Simulation summary

a single Ni adatom on bare wurtzite ZnO(10-10)
functional: PBEsol
remark: the same calculation in r2SCAN+rVV10 missed its lab check on barriers; the adatom is metastable, as it's lower once it enters or rearranges the surface; assumes that the spin changes freely along the path
Ed (hopping, easiest direction): 0.529 eV
activation energy for adatom hopping in the second easiest direction: 1.316 eV

α-cristobalite SiO2(101) with a single-silanol surface concentration of 4.9 × 10¹⁴ cm⁻², reaction O-H* + SiMe4 → O-SiMe3* + CH4 (first ligand exchange), in-plane supercell area of 1.63 nm²
functional: r2SCAN+rVV10
TS bond length of the new H-C bond: 1.17 angstrom
TS bond length of the new Si-O bond: 2.42 angstrom
TS bond length of the scissile O-H bond: 1.57 angstrom
TS bond length of the scissile Si-C bond: 2.28 angstrom
transition-state ν_imag (lower bound): 245 cm^-1

N vacancy near the interface of Si3N4 on polar Al0.25Ga0.75N surfaces, interface 1 (Si3N4 against metal-polar (0001) Al0.25Ga0.75N), 1.4 Å into Al0.25Ga0.75N, bonded to 4 Ga
functional: r²SCAN
remark: one site in one model; the same calculation in HSE06 missed its lab check
ε(+3/+1) − E_VBM, Al0.25Ga0.75N: 0.09 eV
ε(+1/0) − E_VBM, Al0.25Ga0.75N: 2.60 eV
ε(0/-1) − E_VBM, Al0.25Ga0.75N: 2.90 eV

vacuum-separated Hf0.5Zr0.5O2 (011) slab containing 8 cation layers and constructed from the monoclinic structure (space group P21/c), hafnium and zirconium occupying alternate planes, 1 HCl added to each face of the 38 Å² cell
functional: r2SCAN+rVV10
remark: not checked against measurements; sensitive to the arrangement of H
interplanar spacing of cation planes 1 and 2, indexed from the surface with the higher vacuum energy level: 1.415 angstrom
interplanar spacing of cation planes 2 and 3, indexed from the surface with the higher vacuum energy level: 2.203 angstrom
interplanar spacing of cation planes 3 and 4, indexed from the surface with the higher vacuum energy level: 1.519 angstrom
interplanar spacing of cation planes 4 and 5, indexed from the surface with the higher vacuum energy level: 2.163 angstrom
interplanar spacing of cation planes 5 and 6, indexed from the surface with the higher vacuum energy level: 1.521 angstrom
interplanar spacing of cation planes 6 and 7, indexed from the surface with the higher vacuum energy level: 2.200 angstrom

HfSSe-on-ZrS2 bilayer with the HfSSe layer ordered S-Hf-Se upward, in the intermediate stacking midway between AbC AbC and AbC BcA, atomic planes listed from the bottom, A/B/C for anions, layers strained to share one in-plane unit cell
functional: r2SCAN+rVV10
remark: not checked against measurements
E_rel (reference: AbC AbC stacking): 23.20 meV per unit cell
van der Waals gap (distance between facing atomic planes): 3.160 angstrom
potential step (top vacuum minus bottom vacuum): -27.0 mV

clean Si(001)-2×1, strained by −1.5% in its plane, neutral Bi atom on Si's site, 2.29 nm² cell
functional: RPBE//r2SCAN+rVV10
remark: r2SCAN+rVV10 missed its lab check; may include the trapping of the dopant's carrier; the reference's carrier lies at the surface, so it depends on that one's depth
surface-layer segregation energy, referenced to the ninth layer, negative if favourable: -2.32 eV
segregation energy from the ninth to the second atomic layer, negative if favourable: -0.72 eV
E_seg, 9th → 3rd layer, between dimer rows (negative if favorable): -0.46 eV
ΔE_seg (L9 → L3, sub-dimer-row site), <0 favourable: -0.23 eV
segregation energy from layer 9 to layer 4 (between dimer rows), negative if favorable: -0.41 eV
energy of the atom in the fourth layer under a dimer row relative to the ninth layer: -0.21 eV

elementary step SiF2N(CH3)2* → N(CH3)2* + SiF2* on Ti5Si3(0001) with mixed Si/Ti termination
functional: rev-vdW-DF2
remark: this method missed its lab check; the program warned about an electronic state; the barrier may be too low, as DFT didn't follow the whole path
energy barrier for the surface reaction from the adsorbed initial state: 1.22 eV

bare (0001)-oriented Ru, band of the rock of CH3 bonded to N (the 2nd highest in wavenumber of 3 such; one mode per cell) at the reacting site before the step NMe2* → MeN=CH2* + H* (earlier: NMe2 is adsorbed alone), in-plane cell area of 1.0 nm²
functional: PBEsol
remark: not checked against measurements
out-of-plane IR intensity per cell: 0.0 km/mol

amorphous gallium zinc oxide with an atomic Ga:Zn ratio of 5:1, Ga atom (bonded to 5 O; 3.95 Å from the defect) at interstitial H (charge +1; as a hydroxyl; nearest metals Ga at 2.4 Å, Ga at 2.4 Å, Ga at 2.6 Å, Zn at 2.7 Å and Zn at 3.1 Å)
functional: LAK on r2SCAN geometries
remark: such values missed their lab check; a learned potential made the glass
quadrupole interaction constant C_Q of the ⁷¹Ga nucleus: 17.6 MHz

monoclinic HfO2 (space group P21/c), S on O's site next to Sr on Hf's site, charge -1, spin 1/2, on the O site with 3 Hf at a mean 2.08 Å, about C1 symmetry, nucleus: O with 3 Hf at 2.07 to 2.20 Å and 1 Sr at 2.42 Å, 3.02 Å from the atom with the most spin
functional: r2SCAN on HSE06 geometries
remark: this charge is never the stable one; in a test radical the isotropic part was over 25% off the all-electron value
¹⁷O hyperfine coupling (Axx + Ayy + Azz)/3: -10.3 MHz
A_dip(¹⁷O) (A∥ = A_iso + 2A_dip): -4.53 MHz

TS2 for aqueous cleavage of the Sn-O bond of Sn(OH)2F-OSn(OH)3 (SnO2 cluster model) by H2O2 with its O-O bond intact, 3 further explicit waters, etchant at 1 mol/L, a path on which the metal first binds the new group; at this point: H transfer
functional: B3LYP-D4/C-PCM
internuclear distance of the scissile Sn–O bond to the leaving group: 2.111 angstrom
abs(ν_imag): 444 cm^-1

monoclinic zirconium(IV) oxide (space group P21/c, No. 14), defect pair of a Nb-on-Zr substitution and F at an interstitial site, charge -1, spin 1/2, about C1 symmetry, nucleus: F with 3 Zr at 2.19 to 2.40 Å and 4 O at 2.29 to 2.45 Å, part of the defect, 3.31 Å from the atom with the most spin
functional: HSE06
remark: in a test radical the isotropic part was over 25% off the all-electron value
isotropic part of the fluorine-19 hyperfine coupling: -3.36 MHz
anisotropic ¹⁹F hyperfine constant b (A∥ = a + 2b): 2.62 MHz